## cubic CdTe (space group F-43m), vacancy-type Frank partial dislocation, Burgers vector 1/3⟨111⟩, line along ⟨110⟩, fault plane (111), lowest core structure found, dipole array with cores 22 Å apart
DFT-r2SCAN results
remark: not checked against measurements
shortest Cd-Te bond length at the Cd core: 2.75 Å
longest Cd–Te bond length in the Cd dislocation core: 3.04 Å
smallest Cd-Cd bond distance at the Cd core: 2.68 Å
d_max(Cd–Cd) at the Cd core: 2.86 Å